| Formula | System | Theory | Voronoi spin population of the atom [electrons] | s-orbital spin population in the atom's PAW sphere [electrons] | Spin-up minus spin-down p occupation in the atom's PAW sphere [electrons] | Atomic d spin population ρd (PAW sphere) [electrons] |
|---|---|---|---|---|---|---|
| silicon-I | iron–hydrogen defect pair (Fe_{i}–H_{i}), charge +1, spin 1, about Cs symmetry, nucleus: Fe with 9 Si at 2.30 to 2.83 Å, part of the defect and with the most spin | DFT-HSE06 | 2.394 | 0.014 | 0.009 | 2.352 |